Calculated properties

Within r2SCAN+rVV10, Mg3N4SnSr [Cm, #8] is found to have a ΔE_f of -0.8 eV atom⁻¹.
CaO [F-43m, #216] was studied in RPA@r2SCAN, where its ΔE_f equals -3.0 eV atom⁻¹. Measurements on CaO (cubic, Fm-3m) find a formation enthalpy of -635.5 kJ/mol (293 K).